Task: estimate the r2SCAN result for Y4RhC2O [P63/mmc].
Answer: net spin moment 0.00 μ_B/atom

Task: estimate the r2SCAN result for iron dioxide (FeO2) [R3, No. 146].
Answer: net spin moment 0.00 μ_B/atom

Q: What does r²SCAN+U give for Na2Cd3Mo3F18 [C2, No. 5] (remark: the magnetic order is undecided)?
A: The net spin moment is 0.00 μ_B/atom.

Q: What does r²SCAN+rVV10 give for Fr2TeAt6 [Fm-3m, No. 225]?
A: The net spin moment is 0.00 μ_B/atom.

Q: What does PBE give for La2Lu2Hf3O12 [P-1]?
A: The net spin moment is 0.00 μ_B/atom.

Task: estimate the r2SCAN result for caesium tetrachloroaluminate (CsAlCl4) [Pnma, No. 62].
Answer: net spin moment 0.00 μ_B/atom

Q: What does r2SCAN give for Mo3Hg [Pm-3n]?
A: The net spin moment is 0.00 μ_B/atom.

Task: estimate the r2SCAN result for ZrTi2Ru [P4/nmm, No. 129].
Answer: net spin moment 0.00 μ_B/atom

Task: estimate the r²SCAN+rVV10 result for CsTcBr3 [P63/mmc, No. 194] (remark: the magnetic order is undecided).
Answer: net spin moment 0.04 μ_B/atom

Q: What does r2SCAN give for Y4RhGa12 [Im-3m]?
A: The net spin moment is 0.00 μ_B/atom.

Task: estimate the r²SCAN+rVV10 result for Na4TlCl5 [C2/m, No. 12].
Answer: net spin moment 0.00 μ_B/atom

Q: What does r²SCAN+rVV10 give for NBT (NaBiTi2O6) [Cmc21, No. 36]?
A: The net spin moment is 0.00 μ_B/atom.

Q: What does PBE give for ReRu2Rh2Ir3 [Cmmm]?
A: The net spin moment is 0.00 μ_B/atom.

Q: What does PBE give for BaSn2F6 [P-3m1]?
A: The net spin moment is 0.00 μ_B/atom.

Q: What does r²SCAN+rVV10 give for Cs2FeBr6 [Fm-3m, No. 225]?
A: The net spin moment is 0.44 μ_B/atom.

Task: estimate the r²SCAN+U+rVV10 result for Co3Ti2Br12 [Cm, No. 8] (remark: the magnetic order is undecided).
Answer: net spin moment 0.65 μ_B/atom

Q: What does PBE give for LiAlSi2N4 [Pmn21, No. 31]?
A: The net spin moment is 0.00 μ_B/atom.

Task: estimate the r2SCAN result for Mn4PbSb3 [P63/mmc].
Answer: net spin moment 1.85 μ_B/atom

Q: What does PBE give for BaCrS2 [Cmcm, No. 63]?
A: The net spin moment is 0.00 μ_B/atom.

Q: What does r²SCAN+rVV10 give for K2GeTeS2 [C2/m, No. 12]?
A: The net spin moment is 0.00 μ_B/atom.

Q: What does r²SCAN+D4 give for SeOF2 [Pca21]?
A: The net spin moment is 0.00 μ_B/atom.

Task: estimate the r2SCAN result for LiPd2InO6 [C2/m].
Answer: net spin moment 0.00 μ_B/atom

Task: estimate the r2SCAN result for LiTaN2 [P-3m1].
Answer: net spin moment 0.00 μ_B/atom

Task: estimate the r²SCAN+rVV10 result for Rb7Ca2Y7Se16 [R3m].
Answer: net spin moment 0.00 μ_B/atom

Q: What does r²SCAN+U give for Li4UO5 [I4/m, No. 87]?
A: The net spin moment is 0.00 μ_B/atom.

Q: What does r²SCAN+U+rVV10 give for KMnHCl2 [P4/mmm]?
A: The net spin moment is 0.00 μ_B/atom.

Q: What does r2SCAN give for TaBe4C3 [R-3m, No. 166]?
A: The net spin moment is 0.00 μ_B/atom.

Q: What does r2SCAN give for Nb4BeB3 [Pmm2, No. 25]?
A: The net spin moment is 0.00 μ_B/atom.

Q: What does r2SCAN give for LuCu2ScS4 [Pc]?
A: The net spin moment is 0.00 μ_B/atom.

Q: What does PBE give for LuOs3B2 [P6/mmm, No. 191]?
A: The net spin moment is 0.00 μ_B/atom.

Task: estimate the r2SCAN result for NaLi2BiO4 [P2/c, No. 13].
Answer: net spin moment 0.00 μ_B/atom

Task: estimate the PBE result for Dy3GaO6 [Cmc21, No. 36] (remark: 4f moments left out).
Answer: net spin moment 0.00 μ_B/atom